Computed values

G0W0 from r²SCAN run on Bi3AsTe6 (space group R3m) finished: computed Eg (G0W0) = 0.67 eV
G0W0 from r²SCAN run on anti-K2NiF4-type Ca4Bi2O finished: computed Eg (G0W0) = 1.98 eV